LDA on PBEsol geometries run on Rh₆₅Al₃₅ in the amorphous state, melted and then quenched (remark: a learned potential made the glass) finished: density of states at the Fermi level = 0.84 states/(eV atom)
PBEsol on rescaled r2SCAN geometries run on Ir (Fm-3m, cubic), substrate-free layer, 1.09 nm thick, parallel to the (110) plane, number of atomic layers N = 8 (remark: a lower magnetic state may have been missed; functionals differ widely on its moments) finished: density of states at the Fermi level = 1.53 states/(eV atom)
r2SCAN run on W (Im-3m), free-standing 1.19 nm diameter [111] nanowire, 19 atoms per repeat finished: density of states at the Fermi level = 0.855 states/(eV atom)
r2SCAN run on NiAl (Pm-3m), free-standing 1.29 nm thick (100) film, 9 atomic layers, both faces Al-terminated, with 6.1 N atoms/nm² adsorbed in an ordered layer on the top face finished: DOS(EF) normalised by the number of atoms in the conductor = 0.476 states/(eV atom)
RPBE on rescaled r2SCAN geometries run on Ag (Fm-3m, cubic), free-standing [110] NW (diameter 0.55 nm), 4-atom repeat unit finished: density of states at the Fermi level = 0.275 states/(eV atom)
RPBE on rescaled r2SCAN geometries run on Al3Sc (Pm-3m), free-standing 1.84 nm thick (100) film, 9 atomic layers, both faces Al-terminated finished: density of states at the Fermi level = 0.265 states/(eV atom)
RPBE on rescaled r2SCAN geometries run on RhSi (P2₁3, cubic), free-standing [110] NW (diameter 0.86 nm), 30 atoms per unit cell, composition Rh₁₅Si₁₅ (remark: functionals differ widely on its moments) finished: density of states at the Fermi level = 0.534 states/(eV atom)
r2SCAN on PBEsol geometries run on MoSi2 (I4/mmm), randomly placed Ge atoms on Si sites, 12.2 per 100 lattice sites, or 18% of the Si sites finished: density of states at the Fermi level = 0.067 states/(eV atom)
PBEsol run on RuAl (Pm-3m, cubic), randomly distributed Al_Ru substitutional defects, Ru-site fraction 12%, overall site fraction 6.1/100 finished: density of states at the Fermi level = 0.55 states/(eV atom)
r2SCAN on PBEsol geometries run on Al (Fm-3m, cubic), randomly distributed Si_Al substitutional defects, N_defects/N_sites = 2.9/100 finished: density of states at the Fermi level = 0.36 states/(eV atom)
LDA on PBEsol geometries run on CuAl2 (I4/mcm), randomly placed interstitial H atoms, 11.9 per 100 lattice sites finished: density of states at the Fermi level = 0.25 states/(eV atom)
r2SCAN run on PtSi (Pnma), free-standing 0.44 nm diameter [001] nanowire, 6 atoms per repeat, as Pt3Si3 (remark: partly reconstructed from the ideal cut) finished: broadened density of states at the Fermi level (EF in the band gap) = 0.0002 states/(eV atom)